Q: What does DFT-r2SCAN give for a neutral O monovacancy (site 1 of 4) in monoclinic SnGeSi2O8 (P2, No. 3) (24-atom cell, chemical potentials of the pure elements)?
A: The defect formation energy is 4.96 eV.

Task: estimate the DFT-PBEsol result for a neutral Al vacancy in TaPtAl (F-43m) (24-atom cell, from the pure elements).
Answer: defect formation energy 4.24 eV

Q: What does DFT-HSE06 give for a neutral Pt antisite on the Ru site in orthorhombic RuCo2PtAl4 (Cmmm, No. 65) (32-atom cell, chemical potentials of the pure elements) (remark: doubtful: it includes the strain energy of another functional's geometry)?
A: The defect formation energy is -2.37 eV.

Q: What does DFT-PBEsol give for a neutral O monovacancy in β-HCoO2 (64-atom cell, chemical potentials of the pure elements)?
A: The defect formation energy is 3.15 eV.

Task: estimate the PET-OMAD-S (machine-learned potential) result for a neutral S monovacancy in tetragonal Cs2Lu2Bi2S (I4/mmm, No. 139) (35-atom cell, chemical potentials of the pure elements).
Answer: defect formation energy 4.01 eV

Q: What does PBEsol+D3(BJ) give for a neutral Al monovacancy (site 1 of 4) in monoclinic Ga3Al4As7 (Cm, No. 8) (28-atom cell, chemical potentials of the pure elements) (remark: doubtful: it includes the strain energy of another functional's geometry)?
A: The defect formation energy is 4.00 eV.

Task: estimate the optB88-vdW result for a neutral Al-on-As antisite (next to 2 Al and 2 In) in In2AlAsSb2 (Pm) (24-atom cell, from the pure elements) (remark: doubtful: it includes the strain energy of another functional's geometry).
Answer: defect formation energy 1.72 eV

Task: estimate the WC result for a neutral Ba monovacancy (12-fold site) in tetragonal Ba3Ti2S7 (I4/mmm, No. 139) (24-atom cell, chemical potentials of the pure elements) (remark: doubtful: it includes the strain energy of another functional's geometry).
Answer: defect formation energy 7.32 eV

Task: estimate the DFT-r2SCAN result for a neutral Zn vacancy in SrPt4ZnSb (P-1) (42-atom cell, from the pure elements).
Answer: defect formation energy 1.37 eV

Task: estimate the r²SCAN+D3(BJ)-ATM result for a neutral Sb monovacancy in rhombohedral Ti2SbS (R3m, No. 160) (52-atom cell, chemical potentials of the pure elements) (remark: doubtful).
Answer: defect formation energy 2.18 eV

Q: What does DFT-HSE06 give for a neutral Ca antisite on the Sn site in monoclinic K2CaSnO4 (P2/m, No. 10) (32-atom cell, chemical potentials of the pure elements) (remark: doubtful: it includes the strain energy of another functional's geometry)?
A: The defect formation energy is 1.90 eV.

Q: What does r²SCAN+rVV10 give for a neutral S monovacancy (site 1 of 2) in monoclinic K2CdSnS4 (C2, No. 5) (32-atom cell, chemical potentials of the pure elements)?
A: The defect formation energy is 2.03 eV.

Task: estimate the PET-OMat-S (machine-learned potential) result for a neutral Ne interstitial in Ag2GaAl6 (C2/m) (27-atom cell, from the pure elements) (remark: doubtful: the cell, or its vacuum, may be too small for this result).
Answer: defect formation energy 3.13 eV

Q: What does TM give for a neutral Ag antisite on the Ni site in orthorhombic Ni2AgZnF8 (Cmmm, No. 65) (24-atom cell, chemical potentials of the pure elements) (remark: not the ground state; doubtful: it includes the strain energy of another functional's geometry)?
A: The defect formation energy is 2.45 eV.

Task: estimate the DFT-HSE06 result for a neutral Te monovacancy in a sheet of Li2TeI6 (63-atom cell, chemical potentials of the pure elements) (remark: doubtful: it includes the strain energy of another functional's geometry).
Answer: defect formation energy 3.85 eV

Q: What does PET-OMat-S (machine-learned potential) give for a neutral H monovacancy in rhombohedral CaZnAsH (R-3m, No. 166) (56-atom cell, chemical potentials of the pure elements)?
A: The defect formation energy is 0.87 eV.